Computed values

* LaZnSn (space group P6̄m2): r²SCAN mean imaginary dielectric constant ε₂ due to interband transitions at wavelengths of 800 to 2500 nm 22
* LaAuOTe (space group Cmme): r²SCAN volume per atom 23.2 Å³/atom
* LaPtAl (space group Pnma): r²SCAN Fermi-level density of states 0.42 per eV per atom
* DyPtAs (space group P6₃/mmc): r²SCAN imaginary part of the dielectric constant due to interband transitions at 0.5 eV 9.0, imaginary part of the dielectric constant due to interband transitions at 0.75 eV 37, imaginary part of the dielectric constant due to interband transitions at 1 eV 23, imaginary part of the dielectric constant due to interband transitions at 1.25 eV 18, imaginary part of the dielectric constant due to interband transitions at 1.5 eV 21, imaginary part of the dielectric constant due to interband transitions at 2 eV 14
* ZrCo₂RuB (space group P4/mmm): r²SCAN mean imaginary dielectric constant ε₂ due to interband transitions at wavelengths of 800 to 2500 nm 22
* NaAuS₄O₁₄ (space group P2₁/c): r²SCAN Au 5d electron count per atom (filled states) 8.9, band center ε_5d − E_VBM of occupied Au states -3.30 eV, S 3p electron count per atom (filled states) 1.4, band center ε_3p − E_VBM of occupied S states -6.32 eV, O 2p electron count per atom (filled states) 4.8, band center ε_2p − E_VBM of occupied O states -2.95 eV
* C₃H₉N₉O (space group P2₁): r2SCAN+rVV10 C 2p electron count per atom (filled states) 1.8, band center ε_2p − E_VBM of occupied C states -6.84 eV, H 1s electron count per atom (filled states) 0.5, band center ε_1s − E_VBM of occupied H states -8.06 eV, O 2p electron count per atom (filled states) 4.7, band center ε_2p − E_VBM of occupied O states -3.54 eV
* CoRh₅Ir₄ (space group P4/mmm): r2SCAN + spin-orbit coupling orbital moment per Co atom (M ∥ c) 0.077 μ_B, orbital contribution to the Co magnetic moment with spins oriented along the a axis 0.067 μ_B
* HfCoNi2 (space group P4/mmm): r²SCAN mean Bader atomic volume of hafnium 11.9 Å³, mean Bader atomic volume of cobalt 12.7 Å³, mean Bader atomic volume of nickel 12.8 Å³
* Zr₃Fe₈Al (space group R3m): r²SCAN net spin moment 1.24 μB/atom
* CrPN₃ (space group Amm2): r²SCAN ΔE_f -0.41 eV per atom
* CuHg₂GaS₄ (space group I4̄): r2SCAN shifted to the HSE06 gap ordinary refractive index at 589 nm 2.92, refractive index n in the crystallographic c direction at λ = 589 nm 2.86
* Zr₂CTe (space group R3m): r²SCAN volume per atom 18.2 Å³/atom
* Mg₂Ni(SeO₃)₂Cl₂ (space group C2/m): r2SCAN+U splitting between the top valence band and the next same-spin band 0.10 eV
* AuZn8Ga2 (space group C2/m): r²SCAN bulk resistivity times mean free path along the axis where the product is largest 21.5 ×10⁻¹⁶ Ω m²
* Rb₃Ru₂Br₉ (space group P6₃/mmc): r2SCAN+rVV10 shortest Ru–Br bond length 2.50 angstrom, shortest Rb–Br bond length 3.52 angstrom